Computed values

Crystal, Symmetry, Case, Functional, Remark, Result, observed
orthorhombic CuGeO3, Pmma, "Zn substituting for Ge, 1 in 8", r2SCAN+rVV10, not the ground state, substitutional energy 2.64 eV, -
SnO2 (tin dioxide), No. 227, "(001) surface plane, 4.5-Å-thick slab", DFT-r2SCAN, -, average nearest-neighbor distance ⟨dNN⟩ 2.042 angstrom; extent of the slab's atomic coordinates along the surface normal 2.598 angstrom; shortest interatomic distance 2.010 angstrom, -
ScRhZn4, No. 216, -, DFT-HSE06, -, calculated widest gap in the density of states around EF 0.522 eV; calculated energy separation between the highest filled and lowest empty states 0.522 eV, -
Ta2NiAl3, No. 194, -, DFT (LDA), doubtful: it includes the strain energy of another functional's geometry, formation energy from the elements -0.48 eV per atom, -
TaWMo2Se8, No. 8, "Nb_Mo defect (site 1 of 2), site fraction 1/4", TM, "doubtful: the cells may differ in a second way, such as a distortion that only some of them made, so their differences needn't come from the stated change", D(E) averaged from about 0.4 eV below to about 0.4 eV above EF 0.445 states/eV per atom, -
Y4Cu4O4SeS3, No. 107, -, MACE-MPA-0+D3(BJ) (machine-learned potential), -, isotropic aggregate VS 2.494 km/s; Debye temperature derived from elastic moduli 335.6 K, -
(100) KGdTe4 surface, No. 125, 13.5-Å-thick slab, HSE12s, -, net spin moment 1.17 μ_B/atom, -
Sr2MgCd3Sb2Bi2, Cm, -, DFT-r2SCAN, -, mixing energy relative to SrMg2SbBi and SrCd2SbBi in the P3m1 structure -1.745 meV per atom, -
PtAu, No. 129, "V_Pt⁰ defect, 36-atom simulation cell, Pt-rich chemical potentials", DFT-PBEsol, -, formation energy 1.06 eV, -
InAl5AsSb5, P3m1, "Ge substituting for Al (site 1 of 5), 1 in 20", HLE16, "doubtful: the moment doesn't fit the electron count, so bands are partly filled on this k-mesh", net spin magnetic moment per cell 0.558 Bohr magnetons; largest on-site spin moment 0.078 Bohr magnetons, -
Cd3S2Te, No. 15, -, LAK, doubtful: it includes the strain energy of another functional's geometry, formation energy from the elements -0.61 eV per atom, -
Bi3Sb3Te8, No. 12, -, SCAN, -, D(E) averaged from about 0.4 eV below to about 0.4 eV above EF 0.366 states/eV per atom, -
Ti2CrAg, No. 123, -, DFT (LDA), doubtful: it includes the strain energy of another functional's geometry, formation energy from the elements -0.04 eV per atom, -
Pd5AuCu2, No. 139, "N_i⁰ defect, 32-site supercell", optB88-vdW, -, D(E) averaged from about 0.4 eV below to about 0.4 eV above EF 0.806 states/eV per atom, -
Sb2Se2Te, No. 166, -, r2SCAN+D3(BJ), -, length of lattice vector a 4.115 angstrom; c lattice constant 29.48 angstrom, "a = 4.12, c = 29.5 Å (hexagonal, single crystal, approximate, end of single-phase solid solution range)"
Ti4TaN4, No. 87, -, MACE-MPA-0 (machine-learned potential), -, B0 238 GPa, -
Y4Rh3Au, No. 123, "Hf_Y defect (13-fold site), site fraction 1/16", DFT-HSE06, doubtful: it includes the strain energy of another functional's geometry, substitutional energy 0.44 eV, -
wurtzite beryllium oxide, No. 186, "Se_Be defect, site fraction 1/36", DFT-HSE06, doubtful: the cell isn't fully relaxed, calculated widest gap in the density of states around EF 3.371 eV; calculated energy separation between the highest filled and lowest empty states 3.371 eV, undoped BeO (P63mc): band gap 10.6 eV
(100) ThCr2Si2-type SrCo2Si2 surface, -, 5.8-Å-thick slab, DFT-PBEsol, -, calculated bandgap energy 0.00 eV, -
SrCuP, P-6m2, "neutral Cu-on-P antisite, 24-atom cell, from the pure elements", PET-OMAD-S (machine-learned potential), -, formation energy 3.04 eV, -
Mg5Ag6Al, No. 12, "Mg_Ag⁰ defect (next to 6 Ag, 2 Al and 6 Mg), 24-site supercell", DFT-PBEsol, -, D(E) averaged from about 0.4 eV below to about 0.4 eV above EF 0.274 states/eV per atom, -
VMn2Ga, No. 225, -, PET-OMat-S (machine-learned potential), -, formation energy from the elements -0.27 eV per atom, -
HfSb2 (hafnium diantimonide), No. 58, "(010) surface plane, 11.2-Å-thick slab", DFT-r2SCAN, -, average nearest-neighbor distance ⟨dNN⟩ 2.930 angstrom; extent of the slab's atomic coordinates along the surface normal 10.67 angstrom; shortest interatomic distance 2.895 angstrom, -
(001) Pd6Al5 surface, No. 71, 6.4-Å-thick slab, DFT-HSE06, -, work function 4.79 eV, -
(100) Ag2GaBS4 surface, No. 82, 5.5-Å-thick slab, DFT-HSE06, -, VBM depth below vacuum 5.91 eV, -
L21 Co2FeAl, -, "Ti_Co defect, site fraction 1/16", DFT-r2SCAN, doubtful, D(E) averaged from about 0.4 eV below to about 0.4 eV above EF 0.342 states/eV per atom; spin polarization near the Fermi level 0.82 %; net spin magnetic moment per cell 40.62 Bohr magnetons; largest on-site spin moment 3.031 Bohr magnetons, -
ZrPdGe, No. 62, -, DFT-r2SCAN, -, calculated energy separation between the highest filled and lowest empty states 0.000 eV, -
MgNi6In5, C2/m, "(100) surface, 19.6 Å film", r2SCAN+rVV10, -, work function 4.66 eV, -
Mn3FePt2Al6, No. 107, -, PET-OMat-S (machine-learned potential), -, mean atomic volume 13.1 Å3/atom, -
CuSiO3 (copper metasilicate), No. 51, "Ca_Cu defect, site fraction 1/8", mBEEF, not the ground state, net spin magnetic moment per cell 7 Bohr magnetons; largest on-site spin moment 0.723 Bohr magnetons, -
SrCu3O4, P4/mmm, "neutral Ar interstitial, 32-atom cell", DFT-PBEsol, -, D(E) averaged from about 0.4 eV below to about 0.4 eV above EF 0.382 states/eV per atom; spin polarization near the Fermi level 13.89 %; net spin magnetic moment per cell 2.82 Bohr magnetons; largest on-site spin moment 0.399 Bohr magnetons, -
V2Al, No. 139, "B_i⁰ defect, 27-site supercell", DFT-r2SCAN, -, D(E) averaged from about 0.4 eV below to about 0.4 eV above EF 0.801 states/eV per atom, -